Compound	Case	Functional	Remark	Gibbs free energy rise ΔG (25 °C, between the two barrier-defining points of ωB97M-V) [kJ mol⁻¹]
the aqueous cleavage of the Si-O bond of SiF3-OSi(NH2)3 (a cluster model of silicon oxynitride) by HF	3 further explicit waters, etchant at 1 mol/L, associative path	B3LYP-D4/C-PCM	this method missed its lab check	38.3